Computed values

## GaMe3 adsorbed on Si(100)-(2×1), with one Br on each dimer atom, coverage 0.85 per nm², reacted: split into GaC2H6Br (with Br from the surface, unbound) and CH3 (on Si), 1 Ga-C bond opened
HSE06-D3//r2SCAN+rVV10 results
remark: not checked against measurements; other products may be lower
reactive adsorption energy relative to the gas-phase molecule (negative = exothermic): -1.35 eV

## inward diffusion of B at the stepped Ir(211) surface, 1.4 B atoms/nm², from its most stable site on the surface to that up to 2.15 Å deep
r2SCAN+rVV10 on rescaled rev-vdW-DF2 geometries results
remark: not checked against measurements; the saddle leads to a state with a displaced host atom
overall ΔE‡ (no ZPE correction): 1.84 eV